Calculated properties

With DFT-r2SCAN, we obtain for a substitutional Au impurity at the Mg site in MgC2 (magnesium acetylide) (space group P42/mnm) (1 in 16) a total spin moment per cell of 1 μB and a highest spin magnetic moment among all atomic sites of 0.366 μB.

Calculations on a neutral O vacancy in Ba4NiO6 (space group R-3c) (44-atom cell) with DFT-r2SCAN yield a total spin moment per cell of 2 μB and a highest spin magnetic moment among all atomic sites of 0.793 μB.

With r2SCAN+rVV10, we obtain for a substitutional Mg impurity at the Ga site (3-fold site) in FeGa3 (iron trigallide) (space group P42/mnm) (1 in 24) (remark: doubtful) a total spin moment per cell of 1 μB and a highest spin magnetic moment among all atomic sites of 1.021 μB.

Calculations on Bi substituting for S (3-fold site) in a sheet of Sc2S3 (1 in 21) with DFT (LDA) yield a total spin moment per cell of 1 μB and a highest spin magnetic moment among all atomic sites of 0.546 μB.

With DFT-r2SCAN, we obtain for a substitutional As impurity at the S site (next to 1 In, 2 Mg and 1 Sc) in magnesium scandium indium sulfide MgScInS4 (space group Imma) (1 in 16) a total spin moment per cell of 1 μB and a highest spin magnetic moment among all atomic sites of 0.435 μB.

With DFT-PBEsol, we obtain for a substitutional Hg impurity at the Zn site (8-fold site) in Sc5CoZn4 intermetallic (space group P4/mmm) (1 in 16) (remark: doubtful: two programs disagree under PBEsol) a total spin moment per cell of 1.341 μB and a highest spin magnetic moment among all atomic sites of 0.656 μB.

With DFT-PBEsol, we obtain for a substitutional Cr impurity at the vanadium site in tantalum niobium vanadium carbide Ta6NbVC4 (space group P3m1) (1 in 4) (remark: doubtful) a total spin moment per cell of 0.914 μB and a highest spin magnetic moment among all atomic sites of 0.543 μB.

Calculations on a neutral Mn vacancy in Cu2MnSiS4 (space group I-42m) (32-atom cell) with r2SCAN+rVV10 yield a total spin moment per cell of 13 μB and a highest spin magnetic moment among all atomic sites of 4.308 μB.